Task: estimate the DFT (r2SCAN) result for W diffusion along the coincidence interface of Ru(0001) with N-terminated TiN(111) (matched at 16:13 surface cells, rotated by 13.9°, TiN strained by 0.3% and 0.3%) (remark: this method missed its lab check; an idealized interface).
Answer: segregation energy from its most stable site in bulk Ru (negative if bound) -0.87 eV

Q: What does rev-vdW-DF2 give for an adsorbed antimony cluster of 6 atoms on clean InP(110) (unreacted adsorbed state) (remark: the same calculation in r2SCAN+rVV10 missed its lab check)?
A: The energy of the heaped or upright form less the flat-lying form is -0.45 eV.

Task: estimate the r2SCAN+rVV10 result for an O atom (in C5O5W; bonded to C; 5.6 Å above the adsorbate-free surface's top heavy atom) of the adsorbed product of the step W(CO)6 → W(CO)5* + CO on hydroxylated α-Al2O3(0001), with 15.3 bridging OH per nm² (coverage 0.73 per nm²) (remark: the product may have lower forms).
Answer: bond length O-C 1.15 Å

Q: What does transition-state theory with Eckart tunneling on PW6B95-D3(BJ)//ωB97X-D3(BJ) give for the gas-phase protolysis TiHCpCl2 + H2 → TiH2CpCl + HCl (remark: the same calculation in ωB97M-V missed its lab check on rates)?
A: The log10 of the rate constant in cm³ molecule⁻¹ s⁻¹ (100 °C, high-pressure limit) is -35.6, the log10 of the rate constant in cm³ molecule⁻¹ s⁻¹ (200 °C, high-pressure limit) is -30.5, the log10 of the rate constant in cm³ molecule⁻¹ s⁻¹ (300 °C, high-pressure limit) is -27.1 and the log10 of the rate constant in cm³ molecule⁻¹ s⁻¹ (400 °C, high-pressure limit) is -24.8.

Task: estimate the DFT-PBEsol result for the band of the bend of NH bonded to Hf and Si (one mode per cell) at the reacting site before the step N-Hf(NH2)(NEtMe)2* + NH3 → N-Hf(NH2)2(NEtMe)* + HNEtMe (earlier: Hf(NEtMe)4 binds at N-H and loses NEtMe as HNEtMe, then NH3 replaces the grafted group's NEtMe with NH2, releasing HNEtMe) on β-Si₃N₄(0001) with 6.0 NH₂/nm² and 6.0 NH/nm² (supercell cross-section 1.5 nm²) (remark: not checked against measurements).
Answer: infrared intensity (per cell, field normal to the surface) 110 km/mol

Task: estimate the rev-vdW-DF2 result for Ru(C6H6)(tmm) adsorbed on Ru(0001) precovered with 10.1 O per nm² (1.59 nm² cell, tmm: trimethylenemethane) (remark: this method missed its lab check on clean surfaces).
Answer: adsorption energy (negative if bound) -1.06 eV and change in adsorption energy from the clean surface (positive if weaker) 0.68 eV

Task: estimate the hybrid DFT (HSE06) result for F on O's site next to La on Hf's site in HfZrO4 (Pc) (polar orthorhombic phase, Hf and Zr in alternate (001) planes, charge -1, spin 1/2, on the O site with 1 Hf and 2 Zr at a mean 2.11 Å, about C1 symmetry, nucleus: O with 2 Zr at 2.06 to 2.23 Å, 1 Hf at 2.15 Å and 1 La at 2.82 Å, 2.23 Å from the atom with the most spin).
Answer: net p spin on the atom (in its PAW sphere) 0.016 electrons

Q: What does DLPNO-CCSD(T)/CBS//B3LYP-D4 plus ωB97M-V/SMD solvation give for HF attack on cluster-modeled low-k organosilicate (Si(OH)₃-CH₃) in water with Si-C bond rupture (4 additional explicit water molecules, 1 M etchant, associative mechanism) (remark: this method missed its lab check)?
A: The Gibbs energy of the reactant complex relative to the separated reactants (25 °C) is 26.0 kJ/mol, the Gibbs energy of the first transition state relative to the separated reactants (Si-F forms and 2 H transfers, 25 °C) is 73.1 kJ/mol, the Gibbs energy of the intermediate relative to the separated reactants (adduct, 25 °C) is 30.1 kJ/mol, the Gibbs energy of the second transition state relative to the separated reactants (Si-C breaks and 4 H transfers, 25 °C) is 176.9 kJ/mol and the Gibbs energy of the product complex relative to the separated reactants (25 °C) is -96.8 kJ/mol.

Q: What does PBEsol on HSE06 geometries give for substitutional Au on the Al site (Au_Al) in AlN (charge +2, spin 1, about C3v symmetry, nucleus: N with 3 Al at 1.96 Å and 1 Au at 2.07 Å, 3.21 Å from the atom with the most spin)?
A: The isotropic ¹⁴N hyperfine coupling a is 0.87 MHz, the axial ¹⁴N hyperfine coupling b (A∥ = a + 2b) is -0.89 MHz, the quadrupole coupling eQVzz/h of ¹⁴N is 5.41 MHz and the net spin on the atom (in its Voronoi cell) is 0.057 electrons.

Task: estimate the r2SCAN-D4//ωB97X-D3(BJ) result for the gas-phase ion-pair formation e⁻ + MnCp(CO)(PF3) → MnCp(CO)⁺ + PF3⁻ + e⁻ (remark: not checked against measurements; a ground state's spin is unsure).
Answer: thermochemical threshold energy at 0 K 8.00 eV

Task: estimate the rev-vdW-DF2 result for CHC(CF3)(O)O adsorbed on Ir(100).
Answer: shortest bond from adsorbate C to surface Ir 2.01 Å, shortest bond from adsorbate O to surface Ir 2.03 Å, C-H bond length within the adsorbate 1.10 Å, longest C-C bond length within the adsorbate 1.55 Å, longest C-O bond length within the adsorbate 1.51 Å and longest C-F bond length within the adsorbate 1.35 Å

Q: What does rev-vdW-DF2//r2SCAN+rVV10 give for the etch step *OH + *OH → *O + H2O(g) (H2O forming from OH and a neighbouring OH; once the site has reacted with 2 HF) on bare monoclinic ZrO2(001) (1.07 nm² cell) (remark: not checked against measurements; a better way to the gas may need less; the surface is metastable, as it has a lower form)?
A: The desorption energy of the gaseous product is 1.23 eV.

Task: estimate the hybrid DFT (HSE06) result for a B antisite on the N site adjacent to substitutional Al on the B site (B_N–Al_B) in h-BN (at the measured lattice, charge +1, spin 1/2, about Cs symmetry, nucleus: B with 2 N at 1.40 to 1.46 Å and 1 B at 1.60 Å, 1.6 Å from the atom with the most spin, mean of 2 alike).
Answer: quadrupole coupling eQVzz/h of ¹¹B 3.92 MHz, field-gradient asymmetry η 0.27, net spin on the atom (in its Voronoi cell) 0.030 electrons, net s spin on the atom (in its PAW sphere) -0.004 electrons and net p spin on the atom (in its PAW sphere) -0.004 electrons

Task: estimate the r2SCAN+rVV10//rev-vdW-DF2 result for the reaction SiH3CH3* → SiH2CH3* + H* on Si-terminated CoSi2(111) precovered with 1.3 iPr-amd per nm² (1.49 nm² cell, iPr-amd: N,N'-diisopropylacetamidinate) (remark: not checked against measurements).
Answer: reaction energy (each species adsorbed separately) -1.16 eV

Q: What does r2SCAN+rVV10 give for initially bare 4H-SiC(112̄0) slab + 3.7 H nm⁻² (1.07 nm^2 surface supercell) (remark: this method missed its lab check on level shifts)?
A: The highest occupied level of the slab's upper half (relative to vacuum) is -5.38 eV and the lowest unoccupied level of the slab's upper half (relative to vacuum) is -3.99 eV.

Q: What does DFT-PBEsol give for the band of the Al-C stretch of CH3 bonded to Al (mixed with the skeletal bend at Al bonded to C and three O; rock of CH3 bonded to Al; one mode per cell) at the reacting site before the step O-AlMe(OiPr)* + H2O → O-Al(OH)(OiPr)* + CH4 (earlier: AlMe2(OiPr) monomer binds at O-H and loses Me as CH4) on amorphous InGaZnO₄ with a surface OH density of 6.9 nm⁻² (supercell cross-section 1.2 nm²) (remark: one small patch, and a learned potential made the glass)?
A: The mean length of the stretching bonds is 1.950 Å.

Task: estimate the HISS result for arsenic on the gallium site near the HfO₂/GaAs(110) interface (GaAs side of interface 2, 4.9 Å in, lower GaAs (110) face against HfO₂, 4 As first neighbours) (remark: one site in one model; one charge is only metastable; the same calculation in HSE06 missed its lab check).
Answer: transition level above valence band of GaAs (0/-1) 1.79 eV

Q: What does ωB97M-V/C-PCM//B3LYP-D4 give for the cleavage of the Ga–As bond by aqueous OH⁻ in the Ga(OH)₂(H₂O)-AsH₂ cluster model of GaAs (1 extra explicit H2O, etchant concentration 1 mol/L, hydrolytic mechanism) (remark: this method missed its lab check; the change with temperature is unreliable; the metal has fewer neighbors than in many solids, so may react far more easily than its film; the metal may hold too few waters; with so few waters the barrier may be far off; ωB97M-V's barriers on metals are below measured ones)?
A: The log10 of the Eyring rate per bond in s⁻¹ (80 °C, 1 mol/L of etchant) is 0.1.

Task: estimate the PBEsol on r2SCAN geometries result for Nb diffusing by the vacancy mechanism in AlRh (#221) (substitutional on the Rh site, paired with V_Rh) (remark: not checked against measurements).
Answer: solute-vacancy binding energy (positive if they attract) 0.10 eV

Task: estimate the r2SCAN+rVV10 result for polar orthorhombic HfO₂ whose cation sites are 6.25% Y and 3.12% Ce, with 1.56% of the O sites vacant to compensate (stress-free, one Hf₂₉Y₂CeO₆₃ SQS, monodomain, 1 = long axis, 3 = polarization direction with fluorite as the nonpolar reference).
Answer: clamped-ion piezoelectric constant e33 0.56 C/m², internal-strain part of the piezoelectric constant e33 -1.89 C/m² and clamped-ion elastic constant C33 438 GPa

Task: estimate the hybrid DFT (HSE06) result for substitutional Fe on the La site (Fe_La) in A-type La₂O₃ (charge +1, spin 3, about Cs symmetry, nucleus: O with 5 La at 2.68 to 2.80 Å and 4 O at 2.97 to 3.02 Å, 3.31 Å from the atom with the most spin).
Answer: isotropic ¹⁷O hyperfine coupling a -6.71 MHz, axial ¹⁷O hyperfine coupling b (A∥ = a + 2b) -21.0 MHz, quadrupole coupling eQVzz/h of ¹⁷O -15.8 MHz, field-gradient asymmetry η 0.01, net spin on the atom (in its Voronoi cell) 0.879 electrons and net s spin on the atom (in its PAW sphere) 0.012 electrons

Q: What does ωB97M-V//ωB97X-D3(BJ) give for the gas-phase dissociation GaH2(hmds)⁻ → GaH(hmds) + H⁻ (hmds: bis(trimethylsilyl)amido) (remark: not checked against measurements)?
A: The dissociation energy at 0 K is 3.04 eV.

Task: estimate the r2SCAN-D4//ωB97X-D3(BJ) result for gaseous Se(tBu)2 (name: bis(tert-butyl)selenium) (remark: not checked against measurements).
Answer: adiabatic ionization energy 7.52 eV

Task: estimate the hybrid DFT (HSE06) result for substitutional Y on the Sn site (Y_Sn) in cassiterite (SnO₂) (total magnetic moment 2 μB for q = +1 and 1 μB for q = 0).
Answer: transition level above valence band (+1/0) 0.31 eV and transition level below conduction band (+1/0) 2.55 eV